Calculations on conduction electrons in chalcopyrite Ga<sub>0.5</sub>Al<sub>0.5</sub>As with r2SCAN + spin-orbit coupling yield a Seebeck coefficient (1e+18 cm⁻³ doping, 900 K) of -693 μV K⁻¹, a Seebeck coefficient (1e+19 cm⁻³ doping, 900 K) of -495 μV K⁻¹, a Seebeck coefficient (1e+20 cm⁻³ doping, 900 K) of -302 μV K⁻¹ and a Seebeck coefficient (1e+21 cm⁻³ doping, 900 K) of -136 μV K⁻¹. Calculations on Heusler Rh2CuSn (Fm-3m) with r²SCAN yield a mean vibrational wavenumber of the Rh sublattice of 151 cm⁻¹, a mean vibrational wavenumber of the Cu sublattice of 167 cm⁻¹ and a mean vibrational wavenumber of the Sn sublattice of 161 cm⁻¹. Calculations on AgMgS<sub>2</sub>O<sub>8</sub> (P2<sub>1</sub>/c, no. 14) with r²SCAN yield an E<sub>f</sub> of -1.58 eV/atom. Calculations on p-type carriers in BaSi<sub>2</sub>O<sub>5</sub> (Pnma, no. 62) with r2SCAN + spin-orbit coupling yield a Seebeck coefficient (1e+18 cm⁻³ doping, 600 K) of 822 μV K⁻¹, a Seebeck coefficient (1e+19 cm⁻³ doping, 600 K) of 624 μV K⁻¹, a Seebeck coefficient (1e+20 cm⁻³ doping, 600 K) of 426 μV K⁻¹ and a Seebeck coefficient (1e+21 cm⁻³ doping, 600 K) of 228 μV K⁻¹. With r2SCAN+rVV10, we obtain for MgCaBaSbP (Cmc2<sub>1</sub>, no. 36) (at 300 K) an a-axis lattice thermal conductivity of a single 100 nm grain of 2.7 W m⁻¹ K⁻¹, a grain-interior phonon thermal conductivity parallel to b at 100 nm grain size of 1.3 W m⁻¹ K⁻¹ and a c-axis lattice thermal conductivity of a single 100 nm grain of 1.4 W m⁻¹ K⁻¹. With r²SCAN, we obtain for ErKO<sub>2</sub> (R-3m, no. 166) (at 300 K) a lattice thermal conductivity (κ<sub>l</sub>) along [100] of 13 W m⁻¹ K⁻¹, a LTC along the b-axis of 13 W m⁻¹ K⁻¹ and a LTC along the c-axis of 4.2 W m⁻¹ K⁻¹. With r2SCAN + spin-orbit coupling, we obtain for p-type carriers in ZnCd<sub>2</sub>O<sub>3</sub> (Imm2, no. 44) (remark: The undoped crystal's own electrons and holes change the coefficient by 10 μV/K or more up to 10¹⁸ per cm³ at 300 K, up to 10²⁰ at 600 K and up to 10²⁰ at 900 K, and the second set's often at heavier doping and lower temperature too. Those values, of which some even have their sign reversed, hang on the gap, and on giving electrons and holes the same relaxation time. r2SCAN usually makes a gap too narrow. HSE06 gives these bands a gap of 1.25 eV) a Seebeck coefficient (1e+18 cm⁻³ doping, 900 K) of -104 μV K⁻¹, a Seebeck coefficient (1e+19 cm⁻³ doping, 900 K) of -69 μV K⁻¹, a Seebeck coefficient (1e+20 cm⁻³ doping, 900 K) of 284 μV K⁻¹ and a Seebeck coefficient (1e+21 cm⁻³ doping, 900 K) of 226 μV K⁻¹. Calculations on SnCu<sub>2</sub>O<sub>3</sub> (Imm2, no. 44) with r2SCAN + spin-orbit coupling (remark: The undoped crystal's own electrons and holes change the coefficient by 10 μV/K or more up to 10²¹ per cm³ at 300 K, up to 10²¹ at 600 K and up to 10²¹ at 900 K, and the second set's often at heavier doping and lower temperature too. Those values, of which some even have their sign reversed, hang on the overlap, and on giving electrons and holes the same relaxation time. r2SCAN can close a real gap. HSE06 gives these bands no gap) yield an intrinsic Seebeck coefficient along the c axis at 300 K of -55 μV K⁻¹, an intrinsic Seebeck coefficient along the c axis at 600 K of -51 μV K⁻¹ and an intrinsic Seebeck coefficient along the c axis at 900 K of -57 μV K⁻¹.